Calculations on diniobium pentoxide in Pbam (at 10 gigapascals) with DFT-PBEsol yield a hole mass (harmonic mean over directions) of 1.658 m_e. With DFT-PBE, we obtain for Ge4Si3Sn3 in Cm (biaxial ε_∥ = -1.6%, (100) plane) an energy relative to the unstrained cell of 5.622 meV/atom and a mean in-plane stress, positive in tension of -2.113 GPa. Calculations on titanium vanadium carbide (Ti2VC3) in Immm (biaxial ε_∥ = -0.5%, (100) plane) with DFT-PBEsol yield a density of states within about 0.2 eV of the Fermi level of 0.330 states/eV per atom, an energy relative to the unstrained cell of 1.000 meV/atom and a mean in-plane stress, positive in tension of -3.184 GPa. Calculations on GeSi5N8 in Pm (-0.8% biaxial strain in the (010) plane) with GFN1-xTB (tight binding) yield a volume of 11 Å³ per atom. With revPBE, we obtain for tetragonal titanium(II) hydride a lowest optical phonon at the zone centre (negative if imaginary) of 1078 cm⁻¹. Calculations on gallium aluminum antimonide (Ga2AlSb3) in C2/m with DFT (r2SCAN) yield a lattice constant a of 5.985 Å, a lattice constant b of 5.700 Å, a lattice constant c of 8.186 Å, a density of 6.358 g/cm³, a mean distance to the nearest neighbour of 2.850 Å and a β of the conventional cell of 95.94 °. With DFT (LDA), we obtain for CoCd5O6 in P3m1 a density of states within about 0.4 eV of the Fermi level of 0.302 states/eV per atom, a spin polarisation near the Fermi level of -86.63 % and a largest spin moment on one atom of 2.386 μB. Calculations on thallium silver aluminum hydride (Tl4AgAlH8) in Cmmm with PET-MAD-S 1.6 (machine-learned potential) yield a lowest optical phonon at the zone centre (negative if imaginary) of -381.9 cm⁻¹. With DFT-PBE, we obtain for Pt2O in P-3m1 a density of 16.47 g/cm³, a mean distance to the nearest neighbour of 2.343 Å, a lattice constant a of 3.475 Å, a lattice constant c of 3.915 Å and a mean distance from the Pt site to its 3 nearest neighbours of 2.343 Å. With DFT-PBEsol, we obtain for CN4Ta2W3 in I4/mmm a volume of 11 Å³ per atom. Calculations on magnesium zinc oxide (MgZn2O3) in Cmc21 (Cmc21-ordered, unlike-pair fraction 33%) with rigid-ion Morse (force field) yield an energy relative to the Cmc21 order with 56% unlike pairs of 0.322 meV/atom. With DFT-PBE, we obtain for an isolated sheet of HfNPPb (ε_biax = -1.5% in plane) (remark: doubtful) an energy relative to the unstrained cell of 0.699 meV/atom. With MACE-MPA-0 (machine-learned potential), we obtain for strontium hafnium titanium oxide (Sr2HfTiO6) in I4/m a volume of 13 Å³ per atom. Calculations on β-ZrSi in Cmcm (-2.25% biaxial strain in the (010) plane) with DFT-PBEsol yield a density of states within about 0.2 eV of the Fermi level of 0.275 states/eV per atom. With RPBE, we obtain for LaCrO2S in P4/mmm (on the lattice of LaTiO2S) a net moment of 0.6 μB per atom. Calculations on B4GaP5 in Cm ((001) plane strained biaxially by +2.4%, remaining dimensions unchanged) with LAK yield a hole mass (harmonic mean over directions) of 0.324 m_e.